Calculated properties

Calculations on orthorhombic Zr$_{3}$Pd$_{2}$Pt$_{2}$As$_{4}$ [Fmm2] with AM05 (remark: doubtful: it includes the strain energy of another functional's geometry) yield a mixing energy relative to Zr$_{3}$Pt$_{4}$As$_{4}$ and Zr$_{3}$Pd$_{4}$As$_{4}$ in the I$\bar{4}$2m structure of -1.225 meV per atom.